First-principles data

RbAg(SO4)2 (space group P-1, #2)
functional: DFT (r2SCAN)
effective mass of holes at an angle of 9° to [110]: 2.3 m₀
effective mass of holes at an angle of 13° to [1−1−1]: 4.7 m₀
effective mass of holes at an angle of 17° to [1−11]: 7.0 m₀